DFT results

DFT (PBEsol) gives a sheet of CdSeMoO6 (+1.5% biaxial strain in its plane) a valence band maximum below the vacuum level of 8.4 eV.
PBE+U predicts that Na2CrF5 (C2/c) has a lattice constant a of 11.67 Å, a lattice parameter b of 5.532 Å, a unit-cell parameter c of 7.450 Å and an angle β between the conventional lattice vectors a and c of 112.7 deg.
DFT-LDA gives ordered W0.5Mo0.5S2 (P-6m2) an atomic volume of 17 Å^3/atom.
PET-OMat-S (machine-learned potential) predicts that C15 ZrMo2 (-0.8% biaxial strain in the (001) plane) (remark: without LO-TO splitting) has a top zone-centre optical mode of 326 cm^-1.
DFT (PBEsol) gives SiGe5N8 (Pm) (+0.75% uniaxial strain along [001]) a lowest zone-center optical phonon frequency (negative if imaginary) of 109.3 cm^-1.
DFT (PBE) gives CdZn3O4 (R3m) an atomic volume of 13 Å^3/atom.
r2SCAN meta-GGA gives a 2D form of GaS (+1.6% uniaxial strain in its plane, at right angles to a shortest lattice vector) a valence band maximum below the vacuum level of 6.5 eV.
DFT (PBE) gives ordered Ge0.7Si0.3 (R3m) (+4.5% uniaxial strain along [0001], other dimensions held) an average distance from each atom to its closest neighbor of 2.471 Å, a shortest Ge–neighbor distance in the first coordination shell of 2.469 Å and a distance from Ge to its farthest first-shell neighbor of 2.582 Å.